Calculations on IrPt [Pmmn] with r2SCAN meta-GGA yield a resistivity ρ at 300 K of 9.9 μΩ cm.